At the DFT (r2SCAN) level, La2YAgS5 [Cmc2_1] (evaluated at temperature T = 300 K) shows a median speed (heat carriers along the best direction) of 1.4 km/s and a median lifetime (heat carriers along the best direction) of 1.8 ps.
At the r2SCAN+rVV10 level, BiAlO3 [R-3] (at 600 K) shows a median speed (heat carriers along the best direction) of 2.2 km/s and a median lifetime (heat carriers along the best direction) of 11 ps.
At the DFT (r2SCAN) level, Sr2Cu2US5 [C2/m] (at 300 K) shows a median speed (heat carriers along the worst direction) of 1.5 km/s and a median lifetime (heat carriers along the worst direction) of 16 ps.
According to r2SCAN+U+rVV10, VBr3 [P-1] (evaluated at temperature T = 300 K) has a median speed (heat carriers along the worst direction) of 1.1 km/s and a median lifetime (heat carriers along the worst direction) of 13 ps.